1. clean Si-Co-Si trilayer-terminated CoSi2(111), surface Co atom (bonded to 7 Si, and to Al of the adsorbate; 0.6 Å below the adsorbate-free surface's top heavy atom; one of 3 alike) beside reacted AlMe3 (split into CH3Al (on Co and Si) and 2 × CH3 (on Si)), at a coverage of 0.91/nm²: r2SCAN on r2SCAN+rVV10 geometries (remark: other products may be lower) Bader charge of Co (ground state) -1.11 e, Bader charge of Co (with the core hole, counting its charge) -0.80 e, range of the initial-state Co 2p3/2 shifts over the like atoms (highest less lowest) 0.12 eV